Simulation summary

compound; space group; case; method; result
RhAs2; P21/c; temperature: 300; r²SCAN+rVV10; phonon thermal conductivity along the c axis at room temperature from r2SCAN Boltzmann transport calculations 31.48 W m-1 K-1
ordered Hg0.2Cd0.8S; R3m; Sb_S; the study of a defect (r²SCAN, against HSE06's band edges); defect formation energy E_f (EF at midgap, most favorable chemical potentials) 1.49 eV